{"formula": "hafnium niobium vanadium nitride (HfNb₂VN₄)", "sg": "P3m1, no. 156", "xc": "PBEsol+DMFT", "largest lasting moment of a d shell in the paramagnet [μB]": 0.176, "largest instantaneous moment of a d shell [μB]": 1.729, "mass enhancement of the quasiparticles": 1.167}
{"formula": "BaCaIrGa", "sg": "R3m", "case": "(11-20) surface, 6.5 Å film", "xc": "r2SCAN+D3(BJ)-ATM+SOC", "calculated band gap [eV]": 0.00}
{"formula": "magnesium zirconium oxide (MgZrO₃)", "sg": "R3c, no. 161", "xc": "DFT (PBEsol)", "volume [Å³ per atom]": 11.4}
{"formula": "kotulskite (PdTe)", "sg": "P6₃/mmc, no. 194", "case": "Se-on-Pd substitution (Se_Pd), 1 in 16", "xc": "DFT (r2SCAN)", "substitution energy [eV]": 1.80}
{"formula": "intermetallic Sr₂RhZn (112̄0) surface", "sg": "R3m, no. 160", "case": "4.3 Å film", "xc": "HSE12s", "remark": "doubtful", "density of states within about 0.2 eV of the Fermi level [states/eV per atom]": 0.651}
{"formula": "calcium nickel antimonide (CaNi₄Sb₂)", "sg": "I4/mcm, no. 140", "case": "(1 0 0) slab, 7.6 Å film", "xc": "DFT (PBEsol)", "work function [eV]": 4.44}
{"formula": "CdAg₂SiS₃Te (0 1 0) surface", "sg": "Cm, no. 8", "case": "3.9 Å film", "xc": "hybrid DFT (HSE06)", "mean distance to the nearest neighbour [Å]": 2.350, "distance between the film's outermost nuclei [Å]": 3.456, "shortest distance between two atoms [Å]": 2.154}
{"formula": "CdZnSe2", "sg": "Pmn21", "xc": "Stillinger-Weber (force field)", "volume [Å³ per atom]": 25.1}
{"formula": "sodium barium arsenide (Na₄BaAs₂)", "sg": "R3̄m, no. 166", "case": "(101̄1) slab, 12.8 Å film", "xc": "HSEsol", "calculated band gap [eV]": 0.46}
{"formula": "Sr2Ni3", "sg": "P-3m1", "case": "(10-10) surface, 14.0 Å film", "xc": "MACE-MPA-0 (machine-learned potential)", "surface energy [J/m²]": 1.14}
{"formula": "strontium calcium hafnium oxide (SrCa₅HfO₈)", "sg": "Immm, no. 71", "xc": "DFT-LDA", "hole mass (harmonic mean over directions) [m_e]": 1.185}
{"formula": "strontium titanium palladium arsenide (Sr₂TiPd₃As₄)", "sg": "P4̄m2, no. 115", "case": "neutral antisite Ti on the Pd sublattice (Ti_Pd) (5-fold site), 40-atom cell, from the pure elements", "xc": "r2SCAN+rVV10", "formation energy [eV]": 0.75}